Calculated properties

## HfTi2CrC4 [C2/m]
DFT-r2SCAN results
calculated energy gap: 0.00 eV

## Mg3CuAl3Ge2 [P-62m]
HSE12s results
calculated energy gap: 0.00 eV

## ZrSeTe [P2_1/m], sheet, 2-layer stack
DFT-r2SCAN results
remark: doubtful: the gap is so narrow that the bands may be crossed or inverted
calculated energy gap: 0.02 eV

## Hf3Zr3GaSb2 [P-62m], (10-10) surface plane, d_slab = 13.0 Å
DFT-HSE06 results
calculated energy gap: 0.00 eV

## Nb3C2 [R-3c]
v2-sregTM results
calculated energy gap: 0.00 eV

## Pb5S3Se2 [I4/mmm]
DFT-HSE06 results
calculated energy gap: 0.77 eV

## PtV2Te6 [C2/m], sheet, 2-layer stack
HISS results
calculated energy gap: 0.00 eV

## BeZnS2 [Pna2_1], (100) surface plane, d_slab = 9.3 Å
DFT-HSE06 results
calculated energy gap: 4.32 eV

## Rh8Sn [I4/mmm], (001) surface plane, d_slab = 3.8 Å
DFT-HSE06 results
calculated energy gap: 0.00 eV

## ordered RbCl0.8I0.2 [I4/mmm]
TASK results
calculated energy gap: 7.28 eV

## SrMg5Se6 [C2/m]
ωB97X results
calculated energy gap: 7.69 eV

## Ti4SnPN2 [P-6m2], (11-20) surface plane, d_slab = 4.7 Å
DFT-r2SCAN results
calculated energy gap: 0.00 eV

## ScPt4Al3 [R-3m], (11-20) surface plane, d_slab = 6.4 Å
HSE12s results
calculated energy gap: 0.00 eV

## MgIn3Sn2 [Cmmm], (010) surface plane, d_slab = 14.3 Å
HISS results
calculated energy gap: 0.00 eV

## ZrWN2 [P-6]
DFT-PBEsol results
calculated energy gap: 0.00 eV

## SrMgAg5 [I-4m2], (100) surface, 3.6 Å film
HISS results
calculated energy gap: 0.00 eV

## BaAuSn, (100) film, ca. 10 Å thick, in the ordered crystal's own setting
DFT-HSE06 results
calculated energy gap: 0.00 eV

## RbSr2TaO5 [Immm]
DFT-HSE06 results
calculated energy gap: 4.98 eV

## Sr2Ni4GeSi [P-3m1], (10-10) surface plane, d_slab = 3.5 Å
DFT-PBEsol results
calculated energy gap: 0.00 eV

## In2Al2AsSb3 [P3m1]
DFT-HSE06 results
calculated energy gap: 0.38 eV

## Al3GaBP5 [Cm]
HSE12 results
calculated energy gap: 2.01 eV

## Pd4Au4Bi, (100) film, about 9 Å thick (on the ordered crystal's own axes), with Li for the outermost Au
DFT-HSE06 results
calculated energy gap: 0.00 eV

## HfCo6Zn5 [Cmmm], (010) surface plane, d_slab = 18.2 Å
DFT-r2SCAN results
calculated energy gap: 0.00 eV

## TaW2Mo [F-43m], (110) surface plane, d_slab = 11.2 Å
HLE17 results
calculated energy gap: 0.00 eV